1. terbium nickel silicide TbNiSi2 (#63), (001) slab, non-spin-polarized: r2SCAN meta-GGA E_vac − EF 4.13 eV